cubic yttrium magnesium nitride Y3MgN (Pm-3m, No. 221) was studied in r2SCAN, where its plasma energy equals 1.7 eV, its root mean square Fermi speed equals 0.21 ×10⁶ m/s, its states of both spins at Fermi level equals 0.59 per eV per atom, its electron phonon coupling lambda equals 0.32, its transport electron phonon coupling equals 0.40 and its phonon energy below which half of the transport coupling lies equals 8.1 meV.
Within r2SCAN, PbFCl-type NdOCl (at a temperature of 300 K) is found to have a lattice thermal conductivity of 5.9 W/(m K), an isotopically pure lattice thermal conductivity of 6.0 W/(m K), a lattice thermal conductivity in 100 nm grains of 4.6 W/(m K), a lattice thermal diffusivity of 3.0 mm²/s, an isochoric heat capacity of 1.95 MJ/(m³ K) and a heat capacity weighted anharmonic linewidth percent of frequency of 2.0.